First-principles data

F₈O₅S₄ (P1, No. 1)
functional: PBE+D3
enthalpy of formation: -1.5 eV per atom